HSE06 + SOC run on In0.4375Al0.4375Ga0.125As0.875P0.125/Zn0.5625Cd0.4375S0.375Te0.625 on InP(110) finished: valence band offset ΔE_v (positive if lower in the second layer) = 0.0332 eV, calculated band gap of the first layer = 1.33 eV, calculated band gap of the second layer = 1.47 eV
HSE06 + SOC run on ZnO/Mg₀.₃₁₂₅Cd₀.₀₆₂₅Zn₀.₆₂₅O grown on ZnO(0001) (remark: this method failed a lab check: barrier for holes) finished: valence band offset ΔE_v (positive if lower in the second layer) = 0.138 eV
HSE06 + SOC run on In₀.₁₂₅Al₀.₄₃₇₅Ga₀.₄₃₇₅N/Ga₀.₈₇₅Al₀.₁₂₅N grown on GaN(0001) (remark: this method failed a lab check: barrier for holes) finished: valence band offset ΔE_v (positive if lower in the second layer) = -0.101 eV
HSE06 + SOC run on ZnO/Mg₀.₂₅Cd₀.₁₂₅Zn₀.₆₂₅O grown on GaN(0001) (remark: this method failed a lab check: barrier for holes) finished: valence band offset ΔE_v (positive if lower in the second layer) = 0.231 eV
a dielectric-dependent hybrid + SOC run on CaZrO3/BaHf0.25Ge0.75O3 on SrSnO3(001) finished: valence band offset ΔE_v (positive if lower in the second layer) = -0.250 eV, calculated band gap of the first layer = 6.10 eV, calculated band gap of the second layer = 3.51 eV
HSE06 + SOC run on Al₀.₈₇₅In₀.₁₂₅N/GaN grown on Al₀.₀₆₂₅Ga₀.₉₃₇₅N(0001) (remark: this method failed a lab check: barrier for holes) finished: valence band offset ΔE_v (positive if lower in the second layer) = -0.472 eV
a dielectric-dependent hybrid + SOC run on β-Ga1.5In0.5O3/β-Al0.25In0.25Ga1.5O3 grown on β-Ga1.5In0.5O3(010) (remark: this method failed a lab check: barrier for holes) finished: valence band offset ΔE_v (positive if lower in the second layer) = -0.0214 eV
a dielectric-dependent hybrid + SOC run on La0.5Bi0.5LuO3/SrZrO3 on La0.5Bi0.5LuO3(001) finished: valence band offset ΔE_v (positive if lower in the second layer) = 1.02 eV, calculated band gap of the first layer = 3.99 eV, calculated band gap of the second layer = 5.86 eV
a dielectric-dependent hybrid + SOC run on β-Al0.75Ga1.25O3/β-Al1.25In0.25Ga0.5O3 on β-Ga2O3(010) (remark: this method failed a lab check: barrier for holes) finished: valence band offset ΔE_v (positive if lower in the second layer) = 0.148 eV
HSE06 + SOC run on Ge/GaAs₀.₆₂₅P₀.₂₅Sb₀.₁₂₅ grown on MgS(110) finished: valence band offset ΔE_v (positive if lower in the second layer) = 0.487 eV, calculated band gap of the first layer = 0.713 eV, calculated band gap of the second layer = 1.33 eV
a dielectric-dependent hybrid + SOC run on β-AlGaO₃/β-Al₁.₂₅In₀.₂₅Ga₀.₅O₃ grown on β-Ga₂O₃(010) (remark: this method failed a lab check: barrier for holes) finished: valence band offset ΔE_v (positive if lower in the second layer) = 0.118 eV
a dielectric-dependent hybrid + SOC run on β-Ga₂O₃/β-Ga₀.₇₅Al₁.₂₅O₃ grown on β-Al₀.₅Ga₁.₅O₃(010) (remark: this method failed a lab check: barrier for holes) finished: valence band offset ΔE_v (positive if lower in the second layer) = 0.0414 eV